First-principles data

- Co1 Si3 Ta8 (P422, No. 89): DFT-PBEsol mean density of states in a window of roughly ±0.4 eV centred on EF 0.667 states/eV per atom, G_Hill 128.3 GPa, Young's modulus E in the Hill approximation 324.4 GPa, highest Γ-point phonon frequency of the simulation cell 444.5 cm-1, mixing energy relative to Ta2Si and Ta2Co in the I4/mcm structure -26.45 meV atom⁻¹, ν (Hill average) 0.264
- TiCoS2 (P-31m): DFT-r2SCAN mean density of states in a window of roughly ±0.4 eV centred on EF 0.426 states/eV per atom, spin polarization ratio near the Fermi energy 83.28 %, highest Γ-point phonon frequency of the simulation cell 350.3 cm-1, maximum atom-resolved spin moment 1.938 μ_B
- ordered Si0.25Ge0.75C (Pm, No. 6): DFT-PBEsol mean density of states in a window of roughly ±0.4 eV centred on EF 0.285 states/eV per atom, highest Γ-point phonon frequency of the simulation cell 1274 cm-1
- Mo3RuCN (C2): DFT-PBEsol mean density of states in a window of roughly ±0.4 eV centred on EF 0.644 states/eV per atom